When a vacancy–C defect pair (Va_O–C_O) in alpha-aluminium oxide [#167] (charge +1, spin 1/2, about C1 symmetry, nucleus: O with 4 Al at 1.86 to 1.99 Å, 2.67 Å from the atom with the most spin) is calculated with HSE, the principal ¹⁷O hyperfine value (smallest in size) is -20.0 MHz, the principal ¹⁷O hyperfine value (middle in size) is -20.2 MHz, the principal ¹⁷O hyperfine value (largest in size) is -36.1 MHz and the core-polarization part of the isotropic ¹⁷O hyperfine coupling is 3.75 MHz.